Calculated properties

TASK on r2SCAN+rVV10 geometries gives (001)-oriented polar orthorhombic Hf0.5Zr0.5O2 (space group Pca2_1) between short-circuited (110)-oriented molybdenum electrodes (8 cation planes thick, ordered alloy, bcc Mo strained to fit the film, abrupt single-domain model, polarization counted from cubic fluorite, with 1/2 O removed and 1/2 N added for each outermost cation at its top interface, polarized away from the top interface) (remark: not checked against measurements) an internal electric field along the film normal (positive along the polarization) of 0.5 MV/cm. r2SCAN+rVV10 gives a zero-bias (short-circuit) FE-HfO2(001) (Pca2_1) capacitor with two VO2-terminated SrVO3(001) contacts (8 cation layers thick, cubic perovskite SrVO3 electrodes strained to the film, abrupt single-domain model, P relative to cubic fluorite) (remark: not checked against measurements; the electrode is strained by up to 7.2%; an electrode reconstructed; sensitive to spin) an internal electric field along the film normal (positive along the polarization) of 4.9 MV/cm. LDA on r2SCAN+rVV10 geometries gives a short-circuited metal-insulator-metal stack (metal: Cu(111), insulator: wurtzite ZnO(0001)) (8 cation layers thick, fcc Cu strained to match the film, abrupt interfaces, single domain) (remark: not checked against measurements; sensitive to the k-mesh; a band edge is near the Fermi level in r2SCAN+rVV10, so carriers may spill into the film) an internal electric field along the film normal (positive along the polarization) of 2.2 MV/cm. PBEsol on r2SCAN+rVV10 geometries predicts that (111)-oriented polar orthorhombic HfO2 (space group Pca2_1) between short-circuited (0001)-oriented ruthenium electrodes (6 cation planes thick, hcp Ru strained to fit the film, abrupt single-domain model, polarization counted from cubic fluorite, with 1/2 O removed and 1/2 N added for each outermost cation at its top interface, polarized away from the top interface) (remark: not checked against measurements) has an internal electric field along the film normal (positive along the polarization) of 1.9 MV/cm. RPBE on r2SCAN+rVV10 geometries predicts that a shorted capacitor of wurtzite Al0.67Sc0.33N (0001) between Ti-ended TiN(111) electrodes (8 cation planes thick, ordered alloy with zigzag chains of the rarer cation, rock-salt TiN strained to fit the film, single domain, with Si in place of all the outermost cations at its top interface, polarized away from the top interface) (remark: not checked against measurements; the electrode is strained by up to 5.6%; an interface reacted; carriers spilled into the film in r2SCAN+rVV10, so barriers and fields reflect a pinned band edge, not the interface) has an internal electric field along the film normal (positive along the polarization) of 12.4 MV/cm. LDA on r2SCAN+rVV10 geometries gives a ferroelectric Pca2_1 Hf0.5Zr0.5O2(001) film sandwiched between O-terminated RuO2(100) electrodes under short-circuit conditions (8 cation planes thick, ordered alloy, rutile RuO2 strained to fit the film, abrupt single-domain model, polarization counted from cubic fluorite, with 1 O removed for each outermost cation at its top interface, polarized toward the top interface) (remark: not checked against measurements; an electrode reconstructed) an internal electric field along the film normal (positive along the polarization) of -5.7 MV/cm. RPBE on r2SCAN+rVV10 geometries predicts that a shorted capacitor of polar (Pca21) Hf0.5Zr0.5O2 (111) between Pt(111) electrodes (6 cation planes thick, ordered alloy, fcc Pt strained to fit the film, abrupt single-domain model, polarization counted from cubic fluorite, with 1/2 O removed for each outermost cation at its top interface, polarized away from the top interface) (remark: not checked against measurements) has an internal electric field along the film normal (positive along the polarization) of 1.4 MV/cm. PBEsol on r2SCAN+rVV10 geometries gives a VN(110)/Pca2_1-Hf0.5Zr0.5O2(001)/VN(110) heterostructure under short-circuit boundary conditions (8 cation planes thick, ordered alloy, rock-salt VN strained to fit the film, single domain, polarization counted from cubic fluorite) (remark: not checked against measurements; the electrode is strained by up to 6.4%; an electrode reconstructed; an interface reacted) an internal electric field along the film normal (positive along the polarization) of -0.6 MV/cm. LDA on r2SCAN+rVV10 geometries predicts that (001)-oriented polar orthorhombic Hf0.5Zr0.5O2 (space group Pca2_1) between short-circuited (110)-oriented tungsten electrodes (8 cation planes thick, ordered alloy, bcc W strained to fit the film, abrupt single-domain model, polarization counted from cubic fluorite, with Ti in place of all the outermost cations at its top interface, polarized away from the top interface) (remark: not checked against measurements) has an internal electric field along the film normal (positive along the polarization) of 1.1 MV/cm. RPBE on r2SCAN+rVV10 geometries predicts that a ferroelectric Pca2_1 Hf0.5Zr0.5O2(001) film sandwiched between Ti-terminated TiN(111) electrodes under short-circuit conditions (abrupt-interface monodomain model, ordered alloy 8 cation planes thick, TiN (rock salt) epitaxially strained to the film, P vs. cubic fluorite, added H coverage of 1/2 per outermost cation at the upper interface, P toward the upper interface) (remark: not checked against measurements) has an internal electric field along the film normal (positive along the polarization) of 2.6 MV/cm. TASK on r2SCAN+rVV10 geometries predicts that a slab of Pca2_1 Hf0.5Zr0.5O2(111) in contact on both sides with the (111) surface of short-circuited iridium electrodes (6 cation planes thick, ordered alloy, fcc Ir strained to fit the film, abrupt single-domain model, polarization counted from cubic fluorite, with 1/2 O removed and 1/2 N added for each outermost cation at its top interface, polarized away from the top interface) (remark: not checked against measurements) has an internal electric field along the film normal (positive along the polarization) of 2.3 MV/cm. PBEsol on r2SCAN+rVV10 geometries predicts that a shorted capacitor of tetragonal (P4mm) PbTiO3 (001) between Pt(001) electrodes (17 cation planes thick, ending in PbO, fcc Pt strained to fit the film, abrupt single-domain model, with Ba in place of all the outermost cations at its top interface, polarized away from the top interface) (remark: not checked against measurements) has an internal electric field along the film normal (positive along the polarization) of -1.5 MV/cm. LDA on r2SCAN+rVV10 geometries gives the WN(0001)/w-ZnO(0001)/WN(0001) junction in short circuit with N termination of both electrodes (monodomain ferroelectric 8 cation layers thick, NiAs-type WN constrained to its in-plane lattice, abrupt interfaces) (remark: not checked against measurements; an electrode reconstructed; a band edge is near the Fermi level in r2SCAN+rVV10, so carriers may spill into the film) an internal electric field along the film normal (positive along the polarization) of 1.4 MV/cm. RPBE on r2SCAN+rVV10 geometries gives a shorted capacitor of wurtzite Al0.67Sc0.33N (0001) between Pt(111) electrodes (8 cation planes thick, ordered alloy with zigzag chains of the rarer cation, fcc Pt strained to fit the film, abrupt single-domain model, with Ti in place of the metal of the electrode's first plane at its top interface, polarized away from the top interface) (remark: not checked against measurements; an electrode reconstructed) an internal electric field along the film normal (positive along the polarization) of 8.9 MV/cm. TASK on r2SCAN+rVV10 geometries gives a shorted capacitor of polar (Pca21) HfO2 (001) between Ti-ended TiN(111) electrodes (8 cation planes thick, rock-salt TiN strained to fit the film, abrupt single-domain model, polarization counted from cubic fluorite, with 1/2 O added for each outermost cation at its top interface, polarized away from the top interface) (remark: not checked against measurements) an internal electric field along the film normal (positive along the polarization) of 2.0 MV/cm. TASK on r2SCAN+rVV10 geometries gives (001)-oriented polar orthorhombic ZrO2 (space group Pca2_1) between short-circuited (110)-oriented tungsten electrodes (8 cation planes thick, bcc W strained to fit the film, abrupt single-domain model, polarization counted from cubic fluorite, with 1/2 F added for each outermost cation at its top interface, polarized toward the top interface) (remark: not checked against measurements) an internal electric field along the film normal (positive along the polarization) of 1.0 MV/cm. r2SCAN+rVV10 gives a tetragonal P4mm KNbO3(001) ferroelectric capacitor with Pt(001) electrodes under short-circuit boundary conditions (16 cation planes, NbO2/KO terminated (bottom/top), fcc Pt electrodes strained to the film, abrupt monodomain model, P pointing toward the top interface) (remark: not checked against measurements; a band edge is near the Fermi level in r2SCAN+rVV10, so carriers may spill into the film) an internal electric field along the film normal (positive along the polarization) of -0.1 MV/cm. RPBE on r2SCAN+rVV10 geometries predicts that a wurtzite GaN (0001) film sandwiched between short-circuited NbO2-terminated SrNbO3(001) electrodes (8 cation layers, ideal cubic perovskite SrNbO3 strained to fit the film, single domain) (remark: not checked against measurements; an interface reacted; sensitive to the k-mesh) has an internal electric field along the film normal (positive along the polarization) of 1.0 MV/cm. PBEsol on r2SCAN+rVV10 geometries predicts that a ferroelectric Pca2_1 ZrO2(001) film sandwiched between N-terminated WN(0001) electrodes under short-circuit conditions (MFM stack with abrupt interfaces, single-domain FE of 8 cation layers, NiAs-type WN strained to the FE lattice, P counted from nonpolar cubic fluorite) (remark: not checked against measurements; the electrode is strained by up to 6.8%; an electrode reconstructed) has an internal electric field along the film normal (positive along the polarization) of 11.3 MV/cm. TASK on r2SCAN+rVV10 geometries gives a shorted capacitor of tetragonal (P4mm) BaTiO3 (001) between Ru(0001) electrodes (11 cation planes thick, ending in TiO2, hcp Ru strained to fit the film, abrupt single-domain model) (remark: not checked against measurements; carriers spilled into the film in r2SCAN+rVV10, so barriers and fields reflect a pinned band edge, not the interface) an internal electric field along the film normal (positive along the polarization) of -1.9 MV/cm. LDA on r2SCAN+rVV10 geometries gives a short-circuited metal-insulator-metal stack (metal: Mo(110), insulator: wurtzite Al0.67Sc0.33N(0001)) (8 cation planes thick, ordered alloy with zigzag chains of the rarer cation, bcc Mo strained to fit the film, abrupt single-domain model, with 1 N removed and 1 O added for each outermost cation at its top interface, polarized away from the top interface) (remark: not checked against measurements) an internal electric field along the film normal (positive along the polarization) of 2.4 MV/cm. r2SCAN+rVV10 predicts that a NiAl(001)/KNbO3(001)/NiAl(001) capacitor (P4mm film, Ni-terminated electrodes) under short-circuit boundary conditions (16 cation planes thick, ending in NbO2 below and KO above, CsCl-type NiAl strained to fit the film, abrupt single-domain model, polarized toward the top interface, reached by spontaneous reversal from the opposite polarity) (remark: not checked against measurements; sensitive to the k-mesh; carriers spilled into the film in r2SCAN+rVV10, so barriers and fields reflect a pinned band edge, not the interface) has an internal electric field along the film normal (positive along the polarization) of -0.5 MV/cm. RPBE on r2SCAN+rVV10 geometries predicts that (111)-oriented polar orthorhombic Hf0.5Zr0.5O2 (space group Pca2_1) between short-circuited (0001)-oriented ruthenium electrodes (film of 6 cation layers, cation-ordered alloy, lattice-matched hcp Ru, sharp interfaces and one domain, cubic fluorite as the P = 0 reference, first metal plane of the top electrode made of Pt, P up, toward the top interface) (remark: not checked against measurements) has an internal electric field along the film normal (positive along the polarization) of 1.7 MV/cm. LDA on r2SCAN+rVV10 geometries predicts that a shorted capacitor of polar (Pca21) Hf0.5Zr0.5O2 (001) between Ta-ended TaN(111) electrodes (8 cation planes thick, ordered alloy, rock-salt TaN strained to fit the film, abrupt single-domain model, polarization counted from cubic fluorite, with 1 O removed for each outermost cation at its top interface, polarized away from the top interface) (remark: not checked against measurements) has an internal electric field along the film normal (positive along the polarization) of 1.9 MV/cm.